Computed values

We ran r2SCAN on Mg4RhPt3 in #139 and found that its single-crystal elastic constant C11 is 235 GPa, its single-crystal elastic constant C12 is 55.3 GPa, its single-crystal elastic constant C13 is 107 GPa, its single-crystal elastic constant C33 is 201 GPa, its single-crystal elastic constant C44 is 88.2 GPa and its single-crystal elastic constant C66 is 21.1 GPa. We ran r2SCAN on Sr2ZnGa7 in #115 and found that its 450 nm reflectance is 60 %, its 550 nm reflectance is 58 %, its 633 nm reflectance is 59 % and its 650 nm reflectance is 58 %. We ran r2SCAN+rVV10 on AgMn(IO3)3 in P-1 and found that its electron effective mass along a direction 22° from [100] is 0.89 m_e, its electron effective mass along [1−11] is 3.5 m_e and its effective mass of electrons at an angle of 11° to [011] is 28 m_e. When Ca2WMoO6 in P21/c is calculated with r2SCAN+U, the bulk modulus is 175 GPa. We ran r2SCAN on La6PtZn5 in #65 and found that its 5d-projected electron count per La site in the occupied bands is 2.5, its band center ε_5d − EF of occupied La states is -1.82 eV, its 4f-projected electron count per La site in the occupied bands is 0.2, its band center ε_4f − EF of occupied La states is -1.24 eV, its 5d-projected electron count per Pt site in the occupied bands is 8.9 and its band center ε_5d − EF of occupied Pt states is -3.36 eV. We ran r2SCAN on ScZnGa in #186 and found that its shear modulus of elasticity is 73.6 GPa, its Young's modulus (Y) is 174 GPa, its transverse contraction ratio is 0.18, its ρ is 5.74 g/cm³, its bulk modulus of elasticity is 90.0 GPa and its universal anisotropic index is 0.08. We ran r2SCAN on CrN (chromium mononitride) in #194 and found that its K/μ is 1.40, its longitudinal elastic wave velocity (vl) is 8.93 km/s, its transverse sound velocity is 5.40 km/s, its Debye sound velocity vD is 5.97 km/s, its Debye temperature θD is 862 K and its κph,min is 2.6 W/(m·K). When RbEuPO4 in #62 is calculated with r2SCAN, the slope of ln(magnetic moment) vs. ln(volume) is 0.01 and the bulk modulus of elasticity is 62.0 GPa. When Pu2PCl2 in #166 is calculated with HSE06, the calculated electronic band gap is 0.00 eV. We ran r2SCAN on EuRh3C in #221 and found that its 2p-projected electron count per C site in the occupied bands is 3.1 and its band center ε_2p − EF of occupied C states is -5.42 eV. We ran r2SCAN on Ca2LaAgS4 in #10 and found that its shortest Ca–S bond length is 2.81 angstrom, its shortest La–S bond length is 2.86 angstrom and its shortest Ag–S bond length is 2.88 angstrom. We ran r2SCAN on BaZn2Ga6 in P4/mmm and found that its volume per atom is 20.2 A^3/atom.